Within PBEsol, Zn9Te8Cl [No. 8] (close pair) (remark: doubtful) is found to have a pair interaction energy (negative = attractive) of -1.335 eV. Within PBE, the (001) face of Mo2C [No. 60] (5.2 Å film) is found to have a WF of 3.27 eV. Experiment gives Mo2C (phase not stated) a work function of 4.74 eV.